Simulation summary

compound; system; theory; remark; result
am-In₂O₃; "O atom (neighbours In at 2.09 Å (which has 6 O), In at 2.09 Å (5 O), In at 2.23 Å (5 O); 3.59 Å from the defect) at an O vacancy (charge +2; the missing O was bonded to 3 In; nearest metals In at 2.5 Å, In at 2.9 Å, In at 3.2 Å, In at 3.6 Å and In at 3.8 Å), 1 eV line broadening, absolute energy scale set by the measured peak of ZnO"; r2SCAN with a full core hole; "not checked against measurements; a learned potential made the glass; includes a lasting rearrangement of the glass"; "absolute height of the 1st of 4 peaks in the oxygen K-edge absorption spectrum 1.13 Mb; absolute height of the 2nd of 4 peaks in the oxygen K-edge absorption spectrum 0.64 Mb; O K-edge XANES peak cross-section (peak 3 of 4) 0.61 Mb; σ_abs at the 4th of 4 O K-edge maxima 0.39 Mb"
amorphous In-Ga-O with In:Ga = 3:1; O atom (neighbours Ga at 1.84 Å (which has 4 O), Ga at 1.87 Å (5 O), In at 2.22 Å (6 O)), pristine, quenched model 4, 1 eV broadening, energies calibrated against the measured ZnO peak; r2SCAN with half a core hole; "not checked against measurements; a learned potential made the glass"; "absolute height of the 1st of 3 peaks in the oxygen K-edge absorption spectrum 0.91 Mb; absolute height of the 2nd of 3 peaks in the oxygen K-edge absorption spectrum 1.16 Mb; O K-edge XANES peak cross-section (peak 3 of 3) 0.95 Mb"
amorphous multicomponent oxide with In, Ga and Zn cations in a mole ratio of 4:1:1; O atom (neighbours Ga at 1.90 Å (which has 5 O), In at 2.12 Å (6 O), In at 2.22 Å (6 O), Zn at 2.27 Å (5 O)), defect-free, quenched sample 4, rearranged to a lower-energy structure, broadened by 1 eV, energy axis aligned to the experimental ZnO peak; LAK with a full core hole on r2SCAN geometries; "not checked against measurements; a learned potential made the glass"; "absolute height of the 1st of 2 peaks in the oxygen K-edge absorption spectrum 1.09 Mb; absolute height of the 2nd of 2 peaks in the oxygen K-edge absorption spectrum 0.92 Mb"
melt-quenched amorphous InGaZnO₄ (quench rate 270 K/ps); "O atom (neighbours Ga at 1.96 Å (which has 4 O), Zn at 2.04 Å (4 O), Zn at 2.05 Å (4 O), In at 2.12 Å (5 O); 2.32 Å from the defect) at an O vacancy (charge +2; the missing O was bonded to 2 In and 1 Zn; nearest metals Zn at 2.0 Å, In at 2.5 Å, In at 2.6 Å, Zn at 2.8 Å and Zn at 3.0 Å), 1 eV line broadening, absolute energy scale set by the measured peak of ZnO"; r2SCAN with half a core hole; "not checked against measurements; a learned potential made the glass; includes a lasting rearrangement of the glass"; peak photoabsorption cross section in the single-peaked O K-edge spectrum 1.46 Mb